Crystal, Space group, experiment, Theory, Remark, Result
FeS (ferrous sulfide), P63/mmc, FeS (phase not stated): formation enthalpy -100.4 kJ/mol (298 K), r²SCAN+rVV10, "doubtful: a missing or small moment may come from starting with too little spin, or none", heat of formation -0.22 eV atom⁻¹
Rh4Ni intermetallic, R-3m, -, PET-OMat-S (machine-learned potential), -, atomic volume 13.5 Å3/atom